Computed values

compound & system & functional & remark & result \\
\hline
Al at the Σ11 (332)[1-10] symmetric tilt grain boundary in bcc Mo & one solute atom per 0.93 nm² & DFT-r2SCAN & not checked against measurements & free-surface segregation energy from a substitutional site in bulk Mo (negative if bound) (solute at its most stable site on either fracture surface) -0.86 eV \\
aluminum at the coincidence-lattice interface of molybdenum (110) with the titanium-terminated (111) face of TiN & one solute atom per 0.98 nm², with TiN strained 0.2% and -2.7% to fit a 14:13 surface-cell match at 0.8° rotation & DFT-r2SCAN & not checked against measurements; an idealized interface, with no sites tried inside the TiN & free-surface segregation energy from a substitutional site in bulk Mo (negative if bound) (solute on the Mo fracture surface) -0.78 eV \\